PET-MAD-S 1.6 (machine-learned potential) predicts that ZnPb4SSe4 (I4mm) has an average volume per atom of 27.7 Å^3/atom.